Computed values

Formula; Method; Remark; Segregation energy from the same defect in bulk WSi2 (negative if bound) [eV]
diffusion of the Si vacancy along the (103)[010] symmetric tilt grain boundary in C11b WSi2; DFT (PBEsol); not checked against measurements; -1.14